- titanium aluminum carbide TiAl3C3 in P63/mmc, hexagonal: r2SCAN meta-GGA V/N 10.9 A^3/atom
- HfSTe in P-6m2, hexagonal: PBE+D3(BJ) V/N 24.5 A^3/atom